Sn2Ge2TeSe3, sheet; r2SCAN+rVV10; E_mix (reference: SnGeSe2 and SnGeTe2 sheets of the same type): 29.45 meV per atom